We ran DFT-PBEsol on a neutral Ir vacancy in Ir2RhAl3 (P4/mmm) (24-atom cell) and found that its density of states within about 0.4 eV of the Fermi level is 0.275 states/eV per atom. We ran DFT-PBEsol on TaNb2Mo13 (P4/mmm) and found that its volume is 15.7 Å³/atom.